First-principles data

Compound, Space group, Method, Remark, Result
Ti2HgO, No. 164, r2SCAN, -, density 9.09 g/cm³; energy above competing phases 114 meV/atom; cohesive energy 4.54 eV/atom; states at Fermi level 0.69 per eV per atom
NdGeTaO6, No. 149, r2SCAN, 4f moments left out, net magnetic moment 0.00 μB per atom
Ni2Mo3O11, No. 2, r2SCAN+U+rVV10, -, volume 12.2 Å³ per atom
(112) Sc5Zr2Ta3Os10 surface, No. 139, r2SCAN, -, surface energy 3.10 J/m²